Calculations on Si-doped In2O3 glass (16 cation % Si) with r2SCAN+rVV10 (remark: a learned potential made the glass) yield an electronic dielectric constant of 4.10 and a static dielectric constant of 15.5.